DFT results

r2SCAN gives V₂Fe₄Al₃ (P3̄m1) a worst-axis resistivity scaling figure of merit ρ_0 × λ of 26.1 ×10⁻¹⁶ Ω m².
r2SCAN gives Sc₂Sb (I4/mmm) a worst-axis resistivity scaling figure of merit ρ_0 × λ of 26.7 ×10⁻¹⁶ Ω m² and a spin polarisation of the current of 16 %.
r²SCAN+rVV10 predicts that Ca₄BiAs₂ (I4̄2d) has a worst-axis resistivity scaling figure of merit ρ_0 × λ of 36.3 ×10⁻¹⁶ Ω m².
r2SCAN gives RhAuAl₂ (P4/mmm) a worst-axis resistivity scaling figure of merit ρ_0 × λ of 11.7 ×10⁻¹⁶ Ω m².
r2SCAN predicts that Li₄Y₅Tl₄ (I4/m) has a worst-axis resistivity scaling figure of merit ρ_0 × λ of 169 ×10⁻¹⁶ Ω m² and a spin polarisation of the current of 10 %.
r²SCAN+rVV10 gives La₆CSe₃S₂ (C2/m) a worst-axis resistivity scaling figure of merit ρ_0 × λ of 31.3 ×10⁻¹⁶ Ω m².
r²SCAN+rVV10 gives SrCuSn₂Se₄ (Cmcm) a worst-axis resistivity scaling figure of merit ρ_0 × λ of 60.8 ×10⁻¹⁶ Ω m².
r2SCAN predicts that La₄Pt₇ (C222) has a worst-axis resistivity scaling figure of merit ρ_0 × λ of 38.6 ×10⁻¹⁶ Ω m².
r2SCAN predicts that PuRhGa (P6̄2m) has a worst-axis resistivity scaling figure of merit ρ_0 × λ of 37.3 ×10⁻¹⁶ Ω m².
r2SCAN gives BaAuSn₂ (Cmcm) a worst-axis resistivity scaling figure of merit ρ_0 × λ of 62.3 ×10⁻¹⁶ Ω m².
r2SCAN gives Cr6NiIr5 (Immm) a worst-axis resistivity scaling figure of merit ρ_0 × λ of 13.3 ×10⁻¹⁶ Ω m².
r2SCAN gives MgFePt₆ (P4/mmm) a worst-axis resistivity scaling figure of merit ρ_0 × λ of 9.59 ×10⁻¹⁶ Ω m² and a spin polarisation of the current of 29 %.
r2SCAN gives Sc₂ZrTiO (P4/mmm) a worst-axis resistivity scaling figure of merit ρ_0 × λ of 28.8 ×10⁻¹⁶ Ω m².
r2SCAN gives Sc₂CuGa₉ (P4/mmm) a worst-axis resistivity scaling figure of merit ρ_0 × λ of 17.4 ×10⁻¹⁶ Ω m².
r2SCAN predicts that ScCoP (Pnma) has a worst-axis resistivity scaling figure of merit ρ_0 × λ of 45.7 ×10⁻¹⁶ Ω m² and a spin polarisation of the current of 20 %.
r2SCAN gives ScZnGaSi (Pmmm) a worst-axis resistivity scaling figure of merit ρ_0 × λ of 10.7 ×10⁻¹⁶ Ω m².